Simulation summary

Calculations on gaseous GeCl3(NHtBu) (name: (tert-butylamino)trichlorogermane) with binary-encounter-Bethe (BEB) theory on G0W0 levels//ωB97X-D3(BJ) (remark: not checked against measurements) yield an electron-impact total ionization cross section (TICS) at 70 eV of 26.8 Å², an electron-impact total ionization cross section (TICS) at 100 eV of 25.8 Å², an electron-impact total ionization cross section (TICS) at 200 eV of 20.1 Å², an electron-impact total ionization cross section (TICS) at 500 eV of 11.6 Å² and an electron-impact total ionization cross section (TICS) at 1000 eV of 6.97 Å².

Calculations on gaseous SiMeI3 (name: triiodo(methyl)silane) with binary-encounter-Bethe (BEB) theory on G0W0 levels//ωB97X-D3(BJ) (remark: not checked against measurements) yield an electron-impact total ionization cross section (TICS) at 70 eV of 22.5 Å², an electron-impact total ionization cross section (TICS) at 100 eV of 20.6 Å², an electron-impact total ionization cross section (TICS) at 200 eV of 14.9 Å², an electron-impact total ionization cross section (TICS) at 500 eV of 8.19 Å² and an electron-impact total ionization cross section (TICS) at 1000 eV of 4.82 Å².

Calculations on gaseous AlH2(nBu) (name: butyldihydridoaluminium) with binary-encounter-Bethe (BEB) theory on G0W0 levels//ωB97X-D3(BJ) (remark: not checked against measurements) yield an electron-impact total ionization cross section (TICS) at 70 eV of 15.8 Å², an electron-impact total ionization cross section (TICS) at 100 eV of 15.1 Å², an electron-impact total ionization cross section (TICS) at 200 eV of 11.6 Å², an electron-impact total ionization cross section (TICS) at 500 eV of 6.60 Å² and an electron-impact total ionization cross section (TICS) at 1000 eV of 3.96 Å².

With binary-encounter-Bethe (BEB) theory on G0W0 levels//ωB97X-D3(BJ), we obtain for gaseous SiH2(OH2) (name: aquadihydridosilicon) (remark: not checked against measurements) an electron-impact total ionization cross section (TICS) at 70 eV of 7.63 Å², an electron-impact total ionization cross section (TICS) at 100 eV of 7.12 Å², an electron-impact total ionization cross section (TICS) at 200 eV of 5.37 Å², an electron-impact total ionization cross section (TICS) at 500 eV of 3.05 Å² and an electron-impact total ionization cross section (TICS) at 1000 eV of 1.83 Å².

With binary-encounter-Bethe (BEB) theory on G0W0 levels//ωB97X-D3(BJ), we obtain for gaseous As(OMe)2 (name: dimethoxoarsenic) (remark: not checked against measurements) an electron-impact total ionization cross section (TICS) at 70 eV of 13.3 Å², an electron-impact total ionization cross section (TICS) at 100 eV of 13.1 Å², an electron-impact total ionization cross section (TICS) at 200 eV of 10.5 Å², an electron-impact total ionization cross section (TICS) at 500 eV of 6.25 Å² and an electron-impact total ionization cross section (TICS) at 1000 eV of 3.80 Å².

With binary-encounter-Bethe (BEB) theory on G0W0 levels//ωB97X-D3(BJ), we obtain for gaseous Ga(NEt2) (name: (diethylamido)gallium) (remark: not checked against measurements) an electron-impact total ionization cross section (TICS) at 70 eV of 17.9 Å², an electron-impact total ionization cross section (TICS) at 100 eV of 17.3 Å², an electron-impact total ionization cross section (TICS) at 200 eV of 13.8 Å², an electron-impact total ionization cross section (TICS) at 500 eV of 8.32 Å² and an electron-impact total ionization cross section (TICS) at 1000 eV of 5.14 Å².

Calculations on gaseous SnEt4 (name: tetraethyltin) with binary-encounter-Bethe (BEB) theory on G0W0 levels//ωB97X-D3(BJ) (remark: not checked against measurements) yield an electron-impact total ionization cross section (TICS) at 70 eV of 29.4 Å², an electron-impact total ionization cross section (TICS) at 100 eV of 28.1 Å², an electron-impact total ionization cross section (TICS) at 200 eV of 21.7 Å², an electron-impact total ionization cross section (TICS) at 500 eV of 12.4 Å² and an electron-impact total ionization cross section (TICS) at 1000 eV of 7.44 Å².